Simulation summary

| Crystal | Symmetry | Method | DOS near EF (about ±0.4 eV) [states/eV per atom] | Electron spin polarization in an energy window around EF [%] | max. atomic spin moment ms [μB] |
|---|---|---|---|---|---|
| Fe4Mn3 | Fmm2, No. 42 | PBEsol | 1.340 | 40.44 | 2.196 |